crystal, case, theory, remark, per-cell infrared absorption intensity for light polarized normal to the surface [km/mol]
alpha-quartz SiO2(10-10) carrying 7.6 vicinal silanols per square nanometre, "band of the Si-O stretch of OH bonded to Si (one mode per cell) at the reacting site before the step O-H* + SiMe3(NMe2) → O-SiMe3* + HNMe2, 1.3 nm² surface cell", r²SCAN+rVV10, "not checked against measurements; less sure, as it couples to atoms that were held", 47